CoIrLaO6 in P312 by PBEsol => length of lattice vector a 5.045 angstrom, c 5.106 angstrom, crystal density 7.171 g/cm³, mean nearest-neighbour distance 1.935 angstrom
TaTi2N3 in I4/mmm by PBEsol => formation energy per atom -1.7 eV per atom
Ga2PSb in Cm by HSE06 => formation energy per atom -0.3 eV per atom
Sn2Zn in C2/m by PBEsol => minimum optical phonon frequency ω_min at the Γ point (imaginary modes negative) 25.28 cm^-1